First-principles data

1. (110)-oriented orthorhombic CoNiPt2 surface [Pmm2, no. 25], 8.6 Å film: PBEsol total magnetic moment per atom 0.85 μB per atom
2. CoNiCu4 [Cm], (010) surface, 4.9 Å film: PBEsol total magnetic moment per atom 0.35 μB per atom
3. Al4Fe3Mn2, (10-10) slab, about 14 Å thick (on the ordered crystal's own axes), with In for the outermost Al: PBEsol total magnetic moment per atom 0.97 μB per atom
4. rhombohedral Cl3LiMn [R-3, no. 148]: HSE06 total magnetic moment per atom 1.00 μB per atom
5. (010)-oriented orthorhombic CoNiRu surface [Pmm2, no. 25], 8.9 Å film: r2SCAN total magnetic moment per atom 1.00 μB per atom
6. tetragonal Co4MnNi4 [I4/mmm, no. 139]: r2SCAN total magnetic moment per atom 1.52 μB per atom
7. (001)-oriented tetragonal NiPt2 surface [I4_1/amd, no. 141], 5.7 Å film: vdW-DF-C09 total magnetic moment per atom 0.55 μB per atom
8. (001)-oriented monoclinic As4Fe surface [C2/m, no. 12], 4.6 Å film: optPBE-vdW total magnetic moment per atom 0.21 μB per atom
9. monoclinic CoCr3Te8 [C2/m, no. 12], free-standing 2D crystal, 1 layer: HSE12s total magnetic moment per atom 0.69 μB per atom
10. CoPt3Ni3 [Imm2], (010) surface, 9.0 Å film: PBEsol total magnetic moment per atom 0.75 μB per atom
11. (100)-oriented tetragonal CoPt3 surface [I4/mmm, no. 139], 7.6 Å film: PBEsol total magnetic moment per atom 0.71 μB per atom
12. (11-20)-oriented trigonal CrHfN3Ti surface [P3m1, no. 156], 7.7 Å film: PBEsol (remark: not the ground state) total magnetic moment per atom 0.42 μB per atom
13. (101)-oriented tetragonal Cu2F8Zr surface [I422, no. 97], 14.1 Å film: HISS total magnetic moment per atom 0.18 μB per atom
14. (110)-oriented tetragonal Al2FeRh surface [P4/mmm, no. 123], 6.2 Å film: BEEF-vdW total magnetic moment per atom 0.47 μB per atom
15. trigonal CoFe2 [P-3m1, no. 164]: HSE06 total magnetic moment per atom 2.47 μB per atom
16. (010)-oriented monoclinic Gd2O7Si2 surface [P2_1/c, no. 14], 11.0 Å film: HSE06 total magnetic moment per atom 1.27 μB per atom
17. tetragonal CoNi2PdPt2 [I-4m2, no. 119]: r2SCAN total magnetic moment per atom 0.80 μB per atom
18. CoPt2Zr, (100) slab, about 8 Å thick ({110} on the underlying tetragonal axes), with Ir for the outermost Co: PBEsol total magnetic moment per atom 0.17 μB per atom
19. monoclinic Cr2Te6Ti [C2/m, no. 12]: HSE06 total magnetic moment per atom 0.61 μB per atom
20. orthorhombic BrClCo2Te2 [Pmm2, no. 25]: r2SCAN total magnetic moment per atom 0.04 μB per atom
21. (10-11)-oriented rhombohedral FeNi6 surface [R-3, no. 148], 12.3 Å film: r2SCAN total magnetic moment per atom 1.06 μB per atom
22. trigonal Co2Cu9Sb [P-3m1, no. 164]: r2SCAN (remark: not the ground state) total magnetic moment per atom 0.33 μB per atom
23. cubic MnRhTe [F-43m, no. 216]: WC total magnetic moment per atom 1.34 μB per atom
24. CmPd3, (111) film, about 7 Å thick, with Pb for the outermost Cm: r2SCAN total magnetic moment per atom 0.58 μB per atom